{"formula": "Zn5S2SeTe2", "sg": "I-4m2", "case": "(100) facet, 8.1 Å thin film", "xc": "HISS", "ionization potential (IP) [eV]": 5.95}
{"formula": "Y2IrNi", "sg": "P21/m", "case": "(010) surface, 6.1 Å film", "xc": "HSE06", "electron work function [eV]": 3.43}